Computed values

BaMg2PtSi in I4mm was studied in PET-OMAD-S (machine-learned potential), where its elastic stiffness c44 equals 24.40 GPa, its Poisson's ratio (Hill) equals 0.305, its longitudinal wave velocity of the polycrystalline aggregate equals 3.898 km s⁻¹, its polycrystalline shear wave velocity equals 2.067 km s⁻¹ and its θ_D^el equals 242.1 K.
NiFe7 in R-3m was studied in SevenNet-l3i5 (machine-learned potential), where its elastic stiffness c44 equals 49.65 GPa, its Poisson's ratio (Hill) equals 0.318, its longitudinal wave velocity of the polycrystalline aggregate equals 5.502 km s⁻¹, its polycrystalline shear wave velocity equals 2.840 km s⁻¹ and its θ_D^el equals 415.6 K.
Within DFT (PBEsol), Zn2PtHf in F-43m is found to have an elastic stiffness c44 of 63.92 GPa and a Poisson's ratio (Hill) of 0.426.
Within SevenNet-l3i5 (machine-learned potential), Cd2SrAs2O8 in R-3 is found to have an elastic stiffness c44 of 25.91 GPa, a highest zone-center phonon frequency of the computed cell of 841.7 cm-1, a Poisson's ratio (Hill) of 0.408, a longitudinal wave velocity of the polycrystalline aggregate of 3.877 km s⁻¹, a polycrystalline shear wave velocity of 1.527 km s⁻¹ and a θ_D^el of 216.0 K.